Q: What does r2SCAN give for La2IO6Cl [No. 18]?
A: The formation energy is -2.18 eV per atom.

Q: What does PBE give for BaSrTl6 [No. 123]?
A: The magnetic moment is 0.00 μB per atom.

Task: estimate the r2SCAN result for TlCa2AsTe4 [Cm].
Answer: electronic permittivity 15.51

Q: What does isotropic Eliashberg theory in PBEsol give for NbAs2S2 [R3m]?
A: The superconducting temperature by isotropic Eliashberg theory is 5.2 K.